Simulation summary

## As27Si11Ge5Te46.7Se10.3 glass
a learned potential results
volumetric mass density: 4.757 g/cm³
number density: 30.26 atoms/nm³
mean coordination number: 2.649